- Ca10Al6Si13N30 (P1): r²SCAN net magnetic moment μ 0.0 μB/atom